First-principles data

We ran vdW-DF2 on Cs(i)^0 in CsSrF3 (space group #127) (30-atom supercell, referenced to the pure elements) (remark: doubtful: it includes the strain energy of another functional's geometry) and found that its energy of formation is 4.9 eV.
When Y(Pt)^0 in YPt2Cu (space group #123) (32-atom supercell, referenced to the pure elements) is calculated with HSE06 (remark: doubtful: it includes the strain energy of another functional's geometry), the energy of formation is 2.9 eV.
When Ba(i)^0 in ordered Ba0.5Sr0.5Ga2O4 (space group #162) (42-atom supercell, referenced to the pure elements) is calculated with vdW-DF3-opt2 (remark: doubtful: it includes the strain energy of another functional's geometry), the energy of formation is 2.2 eV.
We ran AM05 on V(B)^0 in Sc2HfB6 (space group #191) (27-atom supercell, referenced to the pure elements) (remark: doubtful: it includes the strain energy of another functional's geometry) and found that its energy of formation is 3.9 eV.
When V(Ga)^0 (site 3 of 6) in InGa6P3As4 (space group #1) (28-atom supercell, referenced to the pure elements) is calculated with optB88-vdW (remark: doubtful: it includes the strain energy of another functional's geometry), the energy of formation is 3.0 eV.
We ran HSE06 on Ca(Au)^0 (3-fold site) in Ca2Au3Sn2 (space group #12) (42-atom supercell, referenced to the pure elements) (remark: doubtful: it includes the strain energy of another functional's geometry) and found that its energy of formation is 1.1 eV.
We ran r²SCAN+D3(BJ)-ATM on Se(Te)^0 (site 1 of 2) in Te3Se4 (space group #12) (supercell of 35 atoms, under tellurium-rich conditions) (remark: doubtful: it includes the strain energy of another functional's geometry) and found that its energy of formation is 0.1 eV.
We ran HSE06 on V(Mg)^0 in ordered Mg0.5Hg0.5S (space group #166) (28-atom supercell, referenced to the pure elements) (remark: doubtful: it includes the strain energy of another functional's geometry) and found that its energy of formation is 7.0 eV.
We ran HSE06 on V(Se)^0 in a sheet of ordered W0.5Mo0.5S1.5Se0.5 (36-atom supercell, referenced to the pure elements) and found that its energy of formation is 2.7 eV.
We ran HSE06 on Ga(Au)^0 in LaAuGa2 (space group #166) (32-atom supercell, referenced to the pure elements) (remark: doubtful: it includes the strain energy of another functional's geometry) and found that its energy of formation is 0.4 eV.
We ran SCAN+rVV10 on V(Sn)^0 (site 3 of 3) in ordered Sn0.3125Ge0.6875 (space group #115) (supercell of 32 atoms, under tin-rich conditions) (remark: doubtful: it includes the strain energy of another functional's geometry) and found that its energy of formation is 1.8 eV.
We ran r²SCAN+SOC on Si(Pd)^0 in Ca2Pd2Si (space group #43) (30-atom supercell, referenced to the pure elements) (remark: doubtful: it includes the strain energy of another functional's geometry) and found that its energy of formation is 1.1 eV.
When V(Ag)^0 (site 2 of 3) in Ba2Ag4Zn3Ga (space group #115) (30-atom supercell, referenced to the pure elements) is calculated with PBEsol, the energy of formation is 0.6 eV.
We ran r2SCAN on V(Ru)^0 in pyrite-type RuSe2 (supercell of 24 atoms, under selenium-rich conditions) and found that its energy of formation is 1.3 eV.
When v(Sr)^0 (site 1 of 2) in Sr4MoVO8 (space group #65) (28-atom supercell, referenced to the pure elements) is calculated with HSE06 (remark: doubtful: it includes the strain energy of another functional's geometry), the energy of formation is 3.9 eV.
When a neutral K vacancy (5-fold site) in KAs (space group P212121) (32-atom cell, K-rich) is calculated with TM (remark: doubtful: it includes the strain energy of another functional's geometry), the energy of formation is 1.7 eV.